{"formula": "Ta3TeI4Br3", "sg": "P3m1, no. 156", "xc": "r2SCAN+rVV10 shifted to the HSE06 gap", "n(0)": 2.75, "high-frequency dielectric constant": 7.54, "optical constant n at 589 nm": 2.91, "static electronic birefringence": 0.323, "refractive-index anisotropy at 589 nm": 0.262, "direct absorption onset at α = 1 μm⁻¹ [eV]": 1.45}
{"formula": "Ca3PbTe4", "sg": "Cmmm, no. 65", "xc": "r2SCAN+rVV10 shifted to the HSE06 gap", "n(0)": 2.72, "high-frequency dielectric constant": 7.43, "optical constant n at 589 nm": 3.01, "static electronic birefringence": 0.022, "refractive-index anisotropy at 589 nm": 0.050, "Abbe number": 7.6}
{"formula": "AgBiO2", "sg": "P6_3/mmc, no. 194", "xc": "r2SCAN shifted to the HSE06 gap", "n(0)": 2.39, "high-frequency dielectric constant": 5.69, "optical constant n at 589 nm": 2.55, "static electronic birefringence": 0.181, "refractive-index anisotropy at 589 nm": 0.261, "direct absorption onset at α = 1 μm⁻¹ [eV]": 3.10}
{"formula": "BiScO4", "sg": "Cmmm", "xc": "r2SCAN shifted to the HSE06 gap", "n(0)": 2.20, "high-frequency dielectric constant": 4.84, "optical constant n at 589 nm": 2.35, "static electronic birefringence": 0.179, "refractive-index anisotropy at 589 nm": 0.214, "direct absorption onset at α = 1 μm⁻¹ [eV]": 2.39}
{"formula": "Pb2YSbO6", "sg": "C2/c, no. 15", "xc": "r2SCAN shifted to the HSE06 gap", "n(0)": 2.22, "high-frequency dielectric constant": 4.92, "optical constant n at 589 nm": 2.29, "static electronic birefringence": 0.006, "refractive-index anisotropy at 589 nm": 0.005, "Abbe number": 23}
{"formula": "C22H24N2O8", "sg": "P-1, no. 2", "xc": "r2SCAN+rVV10 shifted to the HSE06 gap", "n(0)": 1.78, "high-frequency dielectric constant": 3.17, "optical constant n at 589 nm": 1.88, "static electronic birefringence": 0.546, "refractive-index anisotropy at 589 nm": 0.686, "direct absorption onset at α = 1 μm⁻¹ [eV]": 2.69}
{"formula": "Na3Sr3BiSb2", "sg": "P-62m", "xc": "r2SCAN shifted to the HSE06 gap + SOC", "n(0)": 2.99, "high-frequency dielectric constant": 8.95, "optical constant n at 589 nm": 3.87, "static electronic birefringence": 0.037, "refractive-index anisotropy at 589 nm": 0.590, "direct absorption onset at α = 1 μm⁻¹ [eV]": 1.35}
{"formula": "CsGeON", "sg": "Pca21", "xc": "r2SCAN shifted to the HSE06 gap", "n(0)": 1.89, "high-frequency dielectric constant": 3.56, "optical constant n at 589 nm": 1.92, "static electronic birefringence": 0.050, "refractive-index anisotropy at 589 nm": 0.056, "Abbe number": 35}
{"formula": "Tl3YAs2O6", "sg": "P-3m1", "xc": "r2SCAN shifted to the HSE06 gap", "n(0)": 2.17, "high-frequency dielectric constant": 4.71, "optical constant n at 589 nm": 2.26, "static electronic birefringence": 0.019, "refractive-index anisotropy at 589 nm": 0.041, "Abbe number": 17}
{"formula": "Na2SrThSe4", "sg": "P2/m", "xc": "r2SCAN+rVV10 shifted to the HSE06 gap", "n(0)": 2.30, "high-frequency dielectric constant": 5.29, "optical constant n at 589 nm": 2.45, "static electronic birefringence": 0.119, "refractive-index anisotropy at 589 nm": 0.148, "direct absorption onset at α = 1 μm⁻¹ [eV]": 3.43}
{"formula": "arsenopyrite-type RuSbTe", "xc": "r2SCAN shifted to the HSE06 gap", "n(0)": 4.23, "high-frequency dielectric constant": 17.9, "optical constant n at 589 nm": 5.03, "static electronic birefringence": 0.167, "refractive-index anisotropy at 589 nm": 0.785, "direct absorption onset at α = 1 μm⁻¹ [eV]": 1.46}
{"formula": "Cs2LuP2S7", "sg": "C2, no. 5", "xc": "r2SCAN+rVV10 shifted to the HSE06 gap", "n(0)": 2.16, "high-frequency dielectric constant": 4.65, "optical constant n at 589 nm": 2.24, "static electronic birefringence": 0.105, "refractive-index anisotropy at 589 nm": 0.124, "Abbe number": 20}
{"formula": "BiCrTeO6", "sg": "P-31c, no. 163", "xc": "r2SCAN+U shifted to the HSE06 gap", "n(0)": 2.15, "high-frequency dielectric constant": 4.61, "optical constant n at 589 nm": 2.21, "static electronic birefringence": 0.042, "refractive-index anisotropy at 589 nm": 0.045, "Abbe number": 24}
{"formula": "MgTe", "sg": "R-3m", "xc": "r2SCAN+rVV10 shifted to the HSE06 gap", "n(0)": 2.31, "high-frequency dielectric constant": 5.35, "optical constant n at 589 nm": 2.46, "static electronic birefringence": 0.014, "refractive-index anisotropy at 589 nm": 0.012, "Abbe number": 12}
{"formula": "InPaGe2O8", "sg": "I-4m2", "xc": "r2SCAN shifted to the HSE06 gap", "n(0)": 1.97, "high-frequency dielectric constant": 3.88, "optical constant n at 589 nm": 2.01, "static electronic birefringence": 0.063, "refractive-index anisotropy at 589 nm": 0.066, "Abbe number": 30}
{"formula": "ZnFe2F6", "sg": "P2_1/c, no. 14", "xc": "r2SCAN+U shifted to the HSE06 gap", "n(0)": 1.51, "high-frequency dielectric constant": 2.29, "optical constant n at 589 nm": 1.52, "static electronic birefringence": 0.032, "refractive-index anisotropy at 589 nm": 0.033, "Abbe number": 63}
{"formula": "AlRuO4", "sg": "P2_1/c, no. 14", "xc": "r2SCAN shifted to the HSE06 gap", "n(0)": 2.87, "high-frequency dielectric constant": 8.25, "optical constant n at 589 nm": 4.30, "static electronic birefringence": 0.231, "refractive-index anisotropy at 589 nm": 1.402, "direct absorption onset at α = 1 μm⁻¹ [eV]": 1.89}
{"formula": "Ho4TiO4Se4", "sg": "C2/m, no. 12", "xc": "r2SCAN shifted to the HSE06 gap", "n(0)": 2.71, "high-frequency dielectric constant": 7.37, "optical constant n at 589 nm": 2.38, "static electronic birefringence": 0.665, "refractive-index anisotropy at 589 nm": 0.694, "direct absorption onset at α = 1 μm⁻¹ [eV]": 1.22}
{"formula": "KSb(PO4)2", "sg": "R-3, no. 148", "xc": "r2SCAN shifted to the HSE06 gap", "n(0)": 1.62, "high-frequency dielectric constant": 2.63, "optical constant n at 589 nm": 1.64, "static electronic birefringence": 0.048, "refractive-index anisotropy at 589 nm": 0.054, "Abbe number": 54}
{"formula": "K2RuCl4F2", "sg": "C2/m, no. 12", "xc": "r2SCAN shifted to the HSE06 gap", "n(0)": 1.81, "high-frequency dielectric constant": 3.28, "optical constant n at 589 nm": 1.88, "static electronic birefringence": 0.160, "refractive-index anisotropy at 589 nm": 0.185, "direct absorption onset at α = 1 μm⁻¹ [eV]": 3.02}
{"formula": "Li3NdBi2S6", "sg": "C2/m", "xc": "r2SCAN shifted to the HSE06 gap", "n(0)": 2.79, "high-frequency dielectric constant": 7.81, "optical constant n at 589 nm": 3.06, "static electronic birefringence": 0.131, "refractive-index anisotropy at 589 nm": 0.180, "Abbe number": 8.3}
{"formula": "Ag2CuAuF6", "sg": "P-1", "xc": "r2SCAN shifted to the HSE06 gap", "n(0)": 1.99, "high-frequency dielectric constant": 3.94, "optical constant n at 589 nm": 2.16, "static electronic birefringence": 0.245, "refractive-index anisotropy at 589 nm": 0.382, "direct absorption onset at α = 1 μm⁻¹ [eV]": 2.62}
{"formula": "Cu2MnSnSe3S", "sg": "Cm, no. 8", "xc": "r2SCAN shifted to the HSE06 gap", "n(0)": 3.02, "high-frequency dielectric constant": 9.15, "optical constant n at 589 nm": 3.19, "static electronic birefringence": 0.174, "refractive-index anisotropy at 589 nm": 0.456, "direct absorption onset at α = 1 μm⁻¹ [eV]": 1.00}
{"formula": "scandium(III) telluride", "sg": "Fddd, no. 70", "xc": "r2SCAN+rVV10 shifted to the HSE06 gap", "n(0)": 3.31, "high-frequency dielectric constant": 11.0, "optical constant n at 589 nm": 4.63, "static electronic birefringence": 0.019, "refractive-index anisotropy at 589 nm": 0.094, "direct absorption onset at α = 1 μm⁻¹ [eV]": 1.49}